Calculated properties

Task: estimate the an optimally tuned hybrid (PBE-based, with a spin-orbit correction) result for KPbF3 (space group R3c).
Answer: computed excess of the least direct gap over the band gap, by the optimally tuned hybrid 0.16 eV

Q: What does an optimally tuned hybrid (PBE-based) give for calcium carbonate (CaCO3) (space group P2_12_12_1, No. 19)?
A: The computed excess of the least direct gap over the band gap, by the optimally tuned hybrid is 0.00 eV, the tuned share of exact exchange at short range is 44.4 % and the spread of the Wannier function that it's tuned on is 3.11 Å².

Task: estimate the an optimally tuned hybrid (PBE-based, with a spin-orbit correction) result for LuYAl2O6 (space group Pmn2_1, No. 31).
Answer: computed excess of the least direct gap over the band gap, by the optimally tuned hybrid 0.03 eV

Q: What does an optimally tuned hybrid (PBE-based, with a spin-orbit correction) give for RbTl3InF7 (space group P1, No. 1)?
A: The computed excess of the least direct gap over the band gap, by the optimally tuned hybrid is 0.24 eV.

Task: estimate the an optimally tuned hybrid (PBE-based, with a spin-orbit correction) result for Cs3Sb2I6Cl3 (space group P-3m1, No. 164).
Answer: computed excess of the least direct gap over the band gap, by the optimally tuned hybrid 0.02 eV

Task: estimate the an optimally tuned hybrid (PBE-based, with a spin-orbit correction) result for NbS2I2 (space group C2/m, No. 12).
Answer: computed excess of the least direct gap over the band gap, by the optimally tuned hybrid 0.11 eV

Task: estimate the an optimally tuned hybrid (PBE-based, with a spin-orbit correction) result for RuPSe (space group P21/c).
Answer: computed excess of the least direct gap over the band gap, by the optimally tuned hybrid 0.16 eV

Task: estimate the an optimally tuned hybrid (PBE-based) result for calcia (CaO).
Answer: computed excess of the least direct gap over the band gap, by the optimally tuned hybrid 0.44 eV, tuned share of exact exchange at short range 28.0 % and spread of the Wannier function that it's tuned on 1.15 Å²